We ran r²SCAN+rVV10 shifted to the HSE06 gap on Cs2KLuAs2 (space group Ibam) and found that its refractive index along the a axis at 589 nm is 2.65, its refractive index nb at 589 nm is 2.81 and its index of refraction for c-polarized light (589 nm) is 2.89.
When C19H14F3N3 (space group P-1) is calculated with r²SCAN+rVV10 shifted to the HSE06 gap, the refractive index n at 49° from [010] (λ = 589 nm) is 1.54, the refractive index at 589 nm in a direction 30° from the a axis is 2.01 and the refractive index n at 42° from [010] (λ = 589 nm) is 2.42.
We ran r²SCAN+rVV10 shifted to the HSE06 gap on RbAg2PSe3S (space group Cm) and found that its refractive index at 589 nm in a direction 23° from the a axis is 2.55, its refractive index nb at 589 nm is 2.76 and its n(589 nm) at 62° from c is 2.78.
We ran r²SCAN shifted to the HSE06 gap + spin-orbit coupling on Pb5ZnGa6S15 (space group Ama2) and found that its refractive index along the a axis at 589 nm is 3.02, its refractive index nb at 589 nm is 2.90 and its index of refraction for c-polarized light (589 nm) is 2.91.